DFT results

amorphous HfO$_{2}$ film surface with an areal OH density of 6.7/nm², reaction O-H* + SiMe2(nBu)(NMe2) → O-SiMe2(nBu)* + HNMe2 (SiMe2(nBu)(NMe2) = butyl(dimethylamino)dimethylsilane), 1.19 nm² supercell, gas pressure 10 Pa / transition-state theory on r²SCAN+rVV10 (remark: this method missed its lab check on sticking probabilities; crowded by its periodic images; one patch of a glass that a learned potential made) / log10 of the site-normalized net reaction rate in s⁻¹ at 150 °C, with competing channels neglected -2.3 / log10 of the site-normalized net reaction rate in s⁻¹ at 250 °C, with competing channels neglected -2.7 / log10 of the site-normalized net reaction rate in s⁻¹ at 350 °C, with competing channels neglected -2.9 / log10 of the site-normalized net reaction rate in s⁻¹ at 450 °C, with competing channels neglected -3.1
polar orthorhombic HfO$_{2}$ (space group Pca2_1) with 3.12% of the cations replaced by V and 1.56% of the anions replaced by N, 0 GPa, Hf$_{31}$VO$_{63}$N quasirandom supercell, single configuration / r²SCAN+rVV10 / ECN(V) 3.8 / average bond length of V 1.839 Å / ECN(Hf) 6.7 / average bond length of Hf 2.129 Å / ECN(O) 3.4 / average bond length of O 2.125 Å
gas-phase dissociative electron attachment e⁻ + Ru(Me-amd)2(CO)2 → Ru(Me-amd)2(CO)⁻ (rearranged) + CO, Me-amd: N,N'-dimethylacetamidinato / r²SCAN-D4//ωB97X-D3(BJ) (remark: not checked against measurements) / thermochemical threshold E$_{th}$(0 K) 1.17 eV
gaseous BMe(NH2)2, name: diamino(methyl)borane / binary-encounter-Bethe (BEB) theory on Hartree-Fock orbitals with an ωB97M-V threshold (remark: not checked against measurements) / maximum total electron-impact ionization cross section 9.87 Å² / energy of the electron-impact ionisation cross-section maximum 77 eV
a-InGaO (In:Ga = 2:1), O atom (neighbours In at 2.13 Å (which has 6 O), In at 2.16 Å (6 O), In at 2.17 Å (6 O), In at 2.35 Å (6 O); 2.87 Å from the defect) at interstitial H (charge -1; as H on metal; nearest metals In at 1.8 Å, In at 2.2 Å, In at 2.5 Å, In at 3.0 Å and In at 3.2 Å) / LAK ΔSCF on r²SCAN geometries (remark: not checked against measurements; a learned potential made the glass; usually not the lowest form at this charge; includes a lasting rearrangement of the glass; without the cell's charged background, about 0.2 eV higher per unit of positive charge) / O 1s BE shift vs. mean O BE of the defect-free film -0.02 eV
CoSi$_{2}$ in No. 225, unsupported 1.23-nm-thick nanosheet with (111) faces, made, 12 atomic layers thick, terminated on each side by Si 0.77 Å above the next Co plane before relaxation, ordered top-side F adsorption at 8.2×10¹⁴ atoms/cm², [1-21] transport at 300 K / PBEsol on rescaled r²SCAN geometries (remark: not checked against measurements) / ballistic electrical conductance per unit width with a rigid -0.2 eV shift of the Fermi level 12.1 G₀/nm / ballistic electrical conductance per unit width with a rigid -0.1 eV shift of the Fermi level 12.2 G₀/nm / ballistic electrical conductance per unit width with a rigid +0.1 eV shift of the Fermi level 9.99 G₀/nm / ballistic electrical conductance per unit width with a rigid +0.2 eV shift of the Fermi level 8.59 G₀/nm
clean W(110) surface, reaction HfCp(NMe2)3 → Hf(C5H5)(NMe2)2* + NMe2* (HfCp(NMe2)3 = (cyclopentadienyl)tris(dimethylamido)hafnium) at a full inhibitor layer of acetic acid (bound by AcOH → C2H3O2* + ½ H2; 7.4 per nm²), less one molecule per cell,, 1.48 nm² supercell, gas pressure 10 Pa / transition-state theory on r²SCAN+rVV10 (remark: not checked against measurements; from a constrained structure, not a true saddle; the inhibitors move aside, over an unknown barrier; with estimated vibrations) / log₁₀ of the Arrhenius prefactor for the surface reaction starting from the adsorbed state, in s⁻¹, at 250 °C 8.2 / lg(k/s⁻¹) for the reaction starting from the adsorbed state, 250 °C -38.6
reaction TiBr4(g) + 7/2 [AlCl3]2(g) + 13/2 H2(g) → Al3Ti(s) + 4 AlBrCl2(g) + 13 HCl(g) / rev-vdW-DF2 (remark: this method missed its lab check, putting depositions too far uphill) / ΔE$_{el}$ for the reaction 16.72 eV / free energy of reaction, ΔG$_{r}$, at 200 °C and a partial pressure of 1 bar for each gas 12.05 eV / free energy of reaction, ΔG$_{r}$, at 300 °C and a partial pressure of 1 bar for each gas 11.12 eV / free energy of reaction, ΔG$_{r}$, at 400 °C and a partial pressure of 1 bar for each gas 10.20 eV
amorphous InGaZnO4 of low density (5.24 g/cm³), Zn atom (bonded to 4 O at 1.89 to 2.05 Å) (the higher in coupling of 2 such), defect-free, quenched sample 1 / LAK on r²SCAN geometries (remark: such values missed their lab check; a learned potential made the glass) / C_Q (e²qQ/h) of ⁶⁷Zn 23.5 MHz
gaseous W(NH2)⁺, quintet, cation of: amidotungsten / ωB97X-D3(BJ) / distance between W and N 1.858 Å
HfZrO$_{4}$ in No. 7, nitrogen–silicon complex (NO–SiHf), polar orthorhombic phase, alternating Hf/Zr (001) layers, charge state -1, O site coordinated by 2 Hf (2.12–2.24 Å) and 2 Zr (2.15–2.26 Å) / r²SCAN (remark: such values missed their lab check, which had only other elements; the frozen core may make Hf's shifts 10 to 20% too large) / initial-state shift in Hf 4f core-electron binding energy (ΔCEBE) from its perfect-crystal value, for a single atom 3.0 Å from the defect center -0.45 eV
bilayer of a-Al$_{2}$O$_{3}$ on top of a-InGa$_{3}$Zn$_{2}$O$_{8}$, O atom (bonded to 1 H at 0.98 Å, 1 Ga at 1.84 Å and 1 Zn at 1.99 Å; bonded to the added H; 1.7 Å into the amorphous InGa3Zn2O8 from the interface) at a Ga vacancy with added 2 H (charge -1; 2.4 Å into the amorphous InGa3Zn2O8 from the interface) in a stack / PBEsol ΔSCF on HSE06 geometries (remark: atoms' shifts narrowly missed their lab check; one small model of the interface; includes a wider rearrangement of the stack) / O 1s BE shift (reference: mean peak position inside the amorphous InGa$_{3}$Zn$_{2}$O$_{8}$, defect absent) 0.26 eV / O 1s binding energy shift due to initial-state effects, relative to the line averaged over the interior of the amorphous InGa$_{3}$Zn$_{2}$O$_{8}$ before the defect is introduced -0.55 eV / O 1s CLS, screening part (ref. mean line inside defect-free a-InGa$_{3}$Zn$_{2}$O$_{8}$) 0.81 eV
SrTiO$_{3}$ in No. 221, cubic perovskite structure, in tension along [110], other stresses relaxed / r²SCAN (remark: in r2SCAN the structure is unstable, or nearly so, even before it's strained; run without spin, though a magnetic state lies lower at the highest stress) / interatomic distance of the most elongated Sr-O neighbor pair at 42.5% strain in tension 3.936 Å / interatomic distance of the most elongated Sr-O neighbor pair at 45% strain in tension 4.005 Å / interatomic distance of the most elongated Sr-O neighbor pair at 47.5% strain in tension 4.074 Å / interatomic distance of the most elongated Sr-O neighbor pair at 50% strain in tension 4.143 Å
gas-phase reaction AlCl2(NiPr2) → AlCl2(NHiPr) + propene / PBE0-D3(BJ) / imaginary frequency of the transition state (absolute value) 923 cm-1 / TS C-H bond distance (cleaving bond) 1.754 Å / TS N-C bond distance (cleaving bond) 1.560 Å / r‡(N···H), forming 1.138 Å
wurtzite AlN doped with 25% Y on the cation sites, with the dopants aligned in continuous columns along the c axis, Al$_{36}$Y$_{12}$N$_{48}$ supercell, zero stress, monodomain / r²SCAN (remark: the same calculation in r2SCAN+rVV10 missed its lab check) / d33 9.1 pm/V / d31 -3.9 pm/V / d15 -4.6 pm/V / effective piezoelectric coefficient d33,f of a clamped film along c 6.21 pm/V
CH2C(O)NC adsorbed on Ni(111) / rev-vdW-DF2 (remark: this method missed its lab check) / formation energy with CH$_{4}$(g), NH$_{3}$(g), H$_{2}$O(g) and H$_{2}$(g) as reference species 4.67 eV
interstitial O in a stack of orthorhombic Hf0.5Zr0.5O2 between W(001) electrodes with 6.0 more O per nm², in the outermost atomic layer of the electrode at interface 2, areal density 7.5×10¹³ cm⁻² / r²SCAN (remark: one site in one model; includes a wider rearrangement of the stack; not checked against measurements) / ΔE$_{f}$ at the gate-electrode Fermi level, O$_{2}$ molecules as reference -3.24 eV
amorphous SiO2 with 4.1 OH per nm², carrying the product of O-H* + Ru(dmpd)2 → O-Ru(dmpd)* + Hdmpd, H2 adsorbed, lateral cell area: 1.45 nm² / transition-state theory on optB88-vdW//r²SCAN+rVV10 (remark: not checked against measurements; one patch of a glass that a learned potential made; the precursor's own reaction is doubtful; the slab has a lower form) / Arrhenius activation energy of molecular desorption at 250 °C 0.39 eV / log10[k$_{des}$,mol (s⁻¹)] at 150 °C 10.8 / log10[k$_{des}$,mol (s⁻¹)] at 250 °C 11.7 / log10[k$_{des}$,mol (s⁻¹)] at 350 °C 12.3 / log10[k$_{des}$,mol (s⁻¹)] at 450 °C 12.8
monoclinic Ga$_{2}$O$_{3}$, substitutional carbon on the oxygen site (CO), charge +3, spin 1/2, on the O site with 3 Ga at a mean 1.91 Å, about C1 symmetry, nucleus: Ga with 4 O at 1.79 to 1.94 Å, 2.67 Å from the atom with the most spin / DD-PBE0 on HSE06 geometries (remark: this charge is never the stable one; the isotropic part lacks core polarization) / A$_{iso}$(⁶⁹Ga) 75.6 MHz / ⁶⁹Ga anisotropic hyperfine parameter b (A∥ = a + 2b) 4.70 MHz
In-doped wurtzite ZnO with In on 12.5% of cation sites and charge-compensating vacancies on 6.25% of cation sites, stress-free, Zn$_{39}$In$_{6}$O$_{48}$ SQS supercell, one configuration, monodomain / r²SCAN+rVV10 (remark: this method missed its lab check) / d33 19.4 pm/V / d31 -7.9 pm/V / d15 -12.3 pm/V / effective piezoelectric coefficient d33,f of a clamped film along c 10.04 pm/V
gas-phase reaction GeMe3(OSiH3) → GeMe2(OSiH3) + Me / ωB97M(2)//PBE0-D3(BJ) / bond dissociation enthalpy (BDE) at 298 K 344.6 kJ mol⁻¹
bare Ru(0001) surface, ordered monolayer of the thiol C10H5F17S (R-SH → RS* + ½ H2, R = 1H,1H,2H,2H-perfluorodecyl), packing density 2.27 molecules/nm², 1 per supercell / optB88-vdW on rev-vdW-DF2 geometries (remark: this kind of calculation missed its lab check; such changes were mostly too negative; noisy by about 0.05 eV) / coating-induced work function change -0.33 eV
amorphous Ga-Zn oxide (Ga:Zn = 1:1), Ga atom (neighbours O at 1.84, 1.84, 1.85 and 1.95 Å; H at 1.96 Å; nearest metal Zn at 2.84 Å; 1.96 Å from the defect) at an O vacancy holding one H (charge 0; as H on metal; the missing O was bonded to 1 Ga and 2 Zn; nearest metals Ga at 1.6 Å, Zn at 1.7 Å, Zn at 2.3 Å, Ga at 3.2 Å and Ga at 3.4 Å) / r²SCAN (remark: not checked against measurements; a learned potential made the glass; this method's Ga and In couplings were 30 to 70% too small in two measured radicals; the isotropic part lacks core polarization; this form is never the stable one in HSE06) / A$_{iso}$(⁶⁹Ga) -20.8 MHz / principal value of A(⁶⁹Ga) with the smallest magnitude -16.4 MHz / principal value of A(⁶⁹Ga) with the second-largest magnitude -22.6 MHz / ⁶⁹Ga hyperfine principal value (largest in magnitude) -23.5 MHz
amorphous indium gallium zinc oxide with an atomic ratio of In:Ga:Zn = 3:2:1, In atom (neighbours O at 2.16, 2.24, 2.24, 2.24, 2.26 and 2.40 Å; H at 1.86 Å; nearest metal In at 3.06 Å; 1.86 Å from the defect) at interstitial H (charge -1; as H on metal; nearest metals In at 1.9 Å, In at 1.9 Å, Zn at 2.7 Å, In at 3.2 Å and In at 3.3 Å) / r²SCAN ΔSCF (remark: not checked against measurements; a learned potential made the glass; usually not the lowest form at this charge; without the cell's charged background, about 0.2 eV higher per unit of positive charge) / In 3d BE shift vs. mean In BE of the defect-free film -0.30 eV